Computed values

Sc<sub>2</sub>CS (space group R-3m, no. 166), neutral S monovacancy (V<sub>S</sub>), calculated in a cell of 28 atoms by hybrid DFT (HSE06) → average DOS within approximately ±0.4 eV of the Fermi level 0.141 states/eV per atom
Cu<sub>2</sub>YSi<sub>2</sub> (space group Fmmm, no. 69) by HSE12s → volume per atom 15.8 Å³/atom
Pb<sub>2</sub>SSe (space group Cmmm, no. 65) by PET-OMat-S (machine-learned potential) → formation energy per atom -0.56 eV atom⁻¹
Ga<sub>4</sub>Ag<sub>3</sub>PdSr<sub>2</sub> (space group P-4m2, no. 115) by DFT (PBEsol) → average DOS within approximately ±0.4 eV of the Fermi level 0.495 states/eV per atom
Ir<sub>3</sub>La<sub>2</sub>MgGe<sub>4</sub> (space group P-4m2, no. 115), Mg-site In (In<sub>Mg</sub>), 1 in every 4 substituted by DFT (r2SCAN) → average DOS within approximately ±0.4 eV of the Fermi level 0.547 states/eV per atom
Ru₂IrRhCo₃ (space group Pm) by DFT (r2SCAN) (remark: doubtful: it includes the strain energy of another functional's geometry) → formation energy per atom 0.09 eV atom⁻¹
PdPt<sub>2</sub>Co (space group R-3m, no. 166) by DFT (PBEsol) → average DOS within approximately ±0.2 eV of the Fermi level 1.059 states/eV per atom, average Fermi velocity 4.052 10⁵ m/s, electron spin polarization in an energy window around E<sub>F</sub> -32.02 %, Hill shear modulus 100.3 GPa, Young's modulus (Voigt–Reuss–Hill average) 265.2 GPa, C<sub>11</sub> 426.7 GPa
GaTi<sub>2</sub>C (space group R-3m, no. 166), neutral Ti antisite on the Ga site (Ti<sub>Ga</sub>), calculated in a cell of 28 atoms by BEEF-vdW → average DOS within approximately ±0.4 eV of the Fermi level 0.587 states/eV per atom